## ScMoO4 (P2/c)
r²SCAN results
cell volume per atom: 11.2 Å^3/atom

## Ca₃Bi₂Te₆ (R3̄m)
G0W0 with spin-orbit coupling results
calculated energy band gap: 0.70 eV

## FeGa2F9 (P-3c1), (01-12) surface
HSE06, as a correction to r²SCAN+rVV10 results
remark: edges about 0.4 eV higher on a face of like energy
ionization energy (HSE06): 12.28 eV
electron affinity χ of the lowest-energy surface calculated with HSE06: 6.85 eV

## AgHg₂GaS₄ (I4̄), non-spin-polarized
r²SCAN+rVV10 results
formation enthalpy: -0.40 eV atom⁻¹

## Sc₂MnNi₃ (R3̄m)
r²SCAN results
cell volume per atom: 14.2 Å^3/atom

## Ag₂CdSiTeS₃ (Cm)
r²SCAN results
net magnetization: 0.00 μB/atom

## DyHI₂ (P6₃/mmc), U: 5, valence: 3
r²SCAN+U, with Dy³⁺ and U = 5 eV results
r2SCAN+U band gap including 4f electrons: 2.42 eV

## Ca₇SnN₆ (Ibam)
r²SCAN results
net magnetization: 0.00 μB/atom